Computed values

DFT (LDA) gives BeAl (P-6m2) (at 8 GPa) a V/N of 11.4 Å³ per atom.
PET-OMat-S (machine-learned potential) predicts that orthorhombic TiNbTa₂Si₈ (C222, #21) (-3.6% (010) biaxial strain) has a strain energy of 56.80 meV atom⁻¹ and an average in-plane stress (tensile positive) of -18.27 GPa.
revPBE gives trigonal ordered Cd₂PbS₂.₅Te₀.₅ (P3m1, #156) a harmonic average of the effective mass of holes over crystal directions of 1.266 m_0.
DFT-PBEsol gives Na2TeO4 (Fddd) (remark: doubtful: it includes the strain energy of another functional's geometry) a formation energy per atom of -1.40 eV per atom. In experiments on Na2TeO4 (phase not stated), the formation enthalpy is -1270.7 kJ/mol, or -1.8814 eV/atom (298 K).